Within PBEsol, Ag1 In1 Ti2 (space group P4/mmm) is found to have a calculated density of 7.601 g/cm^3, a ⟨d_NN⟩ of 2.863 Å, a unit-cell parameter a of 4.049 Å, a c lattice constant of 4.242 Å and an average nearest-neighbor distance at the 12-coordinate Ag site of 2.909 Å.

Within LDA, S3 Se5 Sn3 Zr1 (space group P3m1) is found to have an average electron effective mass of 0.41 m_e.

cinnabar-type HgSe (space group P3221) (+3% biaxial strain in the (11-20) plane, other dimensions held) was studied in MACE-MPA-0+D3(BJ) (machine-learned potential), where its ΔE vs. the undeformed cell equals 10.34 meV atom⁻¹ and its average in-plane stress (tensile positive) equals 1.881 GPa.

Ba1 Pb2 Sn1 Te4 (space group P2/m) was studied in WC, where its calculated E_g^dir equals 0.720 eV.

Hg1 Mg2 S1 Te3 Zn1 (space group Cm) was studied in vdW-DF2, where its formation enthalpy equals -0.74 eV atom⁻¹.

Within HSE06, Pt1 S3 Se5 Sn3 (space group P3m1) is found to have a calculated E_g^dir of 1.557 eV and a hole eff. mass (directional harmonic avg.) of 1.084 m_e.

Fe1 Lu2 O6 Zn1 (space group R-3) was studied in PBEsol, where its magnetic moment per atom equals 0.20 μB/atom.

N2 Si1 (space group Pa-3) (+2.4% biaxial strain in the (001) plane, other dimensions held) was studied in HSE06, where its calculated E_g equals 6.37 eV.

Al4 Cr5 Si1 (space group P4/mmm) was studied in PBEsol, where its compression modulus equals 142 GPa.

Within r²SCAN, C2 N1 Ti3 (space group P-3m1) is found to have an ab-plane electron-phonon resistivity at 300 K of 11.03 μΩ·cm, a c-axis electron-phonon resistivity at 300 K of 16.74 μΩ·cm, a dimensionless electron–phonon coupling λ_el-ph of 0.322 and a 300 K electron mean free path of 11.18 nm.

Ba1 O12 Sr3 Ti4 (space group P4/mmm) was studied in r²SCAN, where its atomic volume equals 12.1 Å³ per atom.

Ga4AlP2As3 (space group R3m) was studied in MS2, where its average electron effective mass equals 0.10 m_e.